Calculated properties

Q: What does WC give for the point defect Si<sub>N</sub> (site 2 of 3) in trigonal GaAl<sub>5</sub>N<sub>6</sub> (space group P31m, #157) (1 in every 18 substituted) (remark: doubtful: it includes the strain energy of another functional's geometry)?
A: The substitutional energy is 7.40 eV.

Q: What does PBE give for the neutral point defect Te<sub>Bi</sub> (site 2 of 3) in a sheet of Bi<sub>3</sub>SbSe<sub>2</sub>Te<sub>4</sub> (supercell size: 20 atoms) (remark: doubtful: the moment doesn't fit the electron count, so bands are partly filled on this k-mesh)?
A: The total magnetic moment per cell is 0.556 μB and the largest local magnetic moment (spin contribution) is 0.088 μB.

Q: What does PBE+D3(BJ) give for In3GaTeSe3 (space group P3m1)?
A: The unit-cell parameter a is 4.041 Å, the c-axis lattice parameter is 16.86 Å, the calculated density is 5.423 g/cm³, the avg. NN distance r<sub>NN</sub> is 2.652 Å and the average bond length from Ga to its 4 closest atoms is 2.657 Å.

Q: What does PBEsol+D3 give for the (1 0 0) monoclinic InGaO<sub>3</sub> surface (space group C2/m, #12) (12.7 Å thin film)?
A: The computed band gap is 1.73 eV.
When bulk InGaO3 (β-Ga2O3 type, C2/m) is measured, the band gap is 3.3 eV (approximate).

Q: What does r²SCAN give for theta-TaN (space group P-6m2, #187)?
A: The electronic density of states near the Fermi level (within about 0.4 eV) is 0.038 states/eV per atom.

Task: estimate the r²SCAN result for TiVO4 (space group Pnc2).
Answer: electronic density of states near the Fermi level (within about 0.4 eV) 0.256 states/eV per atom, near-E<sub>F</sub> spin polarization 99.71 % and largest local magnetic moment (spin contribution) 1.021 μB

Q: What does PBEsol give for the (0 1 0) monoclinic ordered Sc<sub>0.5</sub>Al<sub>0.25</sub>In<sub>0.25</sub>N surface (space group Cm, #8) (7.8 Å thin film)?
A: The ionisation energy is 4.06 eV.

Q: What does rSCAN give for the point defect N<sub>O</sub> in tetragonal RbTlO (space group P4/nmm, #129) (1 in every 8 substituted) (remark: doubtful)?
A: The total magnetic moment per cell is 1 μB.

Task: estimate the r²SCAN result for orthorhombic HfZrN (space group Cmmm, #65).
Answer: V/N 15.8 A^3/atom

Task: estimate the PBE+D3(BJ) result for monoclinic ordered Zr<sub>0.5</sub>Ti<sub>0.5</sub>S<sub>3</sub> (space group Pm, #6).
Answer: Voigt–Reuss–Hill shear modulus 26.43 GPa, Hill Young's modulus E<sub>H</sub> 66.08 GPa, formation energy referenced to the P21/m phases of TiS<sub>3</sub> and ZrS<sub>3</sub> 16.71 meV atom⁻¹ and Poisson's ratio (Voigt–Reuss–Hill average) 0.250

Q: What does PBE+D3(BJ) give for monoclinic BiSb<sub>3</sub>Se<sub>3</sub>Te<sub>3</sub> (space group Cm, #8)?
A: The unit-cell parameter a is 7.238 Å, the lattice parameter b is 4.174 Å, the c-axis lattice parameter is 19.55 Å, the calculated density is 6.766 g/cm³, the avg. NN distance r<sub>NN</sub> is 2.943 Å and the average bond length from Se to its 3 closest atoms is 2.894 Å.

Q: What does PBEsol give for rhombohedral ordered GeTe<sub>0.25</sub>Se<sub>0.75</sub> (space group R3m, #160)?
A: The formation energy is -0.19 eV atom⁻¹.